Computed values

Crystal	System	Theory	Remark	Result
amorphous In-Ga oxide (In:Ga = 3:1)	O atom (of those within 4 Å) whose 1s level changes most at an O vacancy holding one H (charge -1; with two electrons trapped on metals)	r2SCAN ΔSCF	not checked against measurements; a learned potential made the glass; without the cell's charged background, about 0.2 eV higher per unit of positive charge; most sites may ionize in a larger cell; some sites aren't minima in HSE06; some sites include a lasting rearrangement of the glass; most sites are probably less stable than at charge +1	mean shift in O 1s core-electron binding energy (ΔCEBE) across 18 sites, measured from the oxygen average in the defect-free film -0.28 eV; lowest of 18 site-resolved oxygen 1s binding-energy shifts, with the oxygen mean in the defect-free film taken as zero -0.87 eV; O 1s core-level binding energy shift relative to the O average in the defect-free film (maximum over 18 sites) 0.47 eV; chemical shift of the O 1s binding energy with respect to its average in the defect-free film, averaged over the 5 O atoms bound to 2 In and 1 Ga -0.10 eV; average O 1s binding energy shift of the 7 O atoms coordinated by 3 In, with respect to the O average in the defect-free film -0.63 eV; chemical shift of the O 1s binding energy with respect to its average in the defect-free film, averaged over the 3 O atoms bound to 3 In and 1 Ga -0.05 eV
SiH(CH₃)₂-OSiH₃ (a model compound for silanized oxides or low-k films) undergoing Si–O cleavage by OH⁻ in aqueous medium	associative pathway, 3 additional explicit waters, etchant concentration 1 mol/L	ωB97M-V/C-PCM//B3LYP-D4	this method missed its lab check	ΔG(separated reactants → reactant complex) at 25 °C 47.4 kJ/mol; Gibbs free energy change at 25 °C from the separated reactants to transition state 1 (Si-O bond-forming step) 53.8 kJ/mol; Gibbs free energy change for forming the intermediate adduct from the separated reactants at 25 °C 37.0 kJ/mol; ΔG of TS2 vs. separated reactants (Si–O cleavage, 25 °C) 47.1 kJ/mol; free energy of the product complex with respect to the isolated reactants at 25 °C 4.3 kJ/mol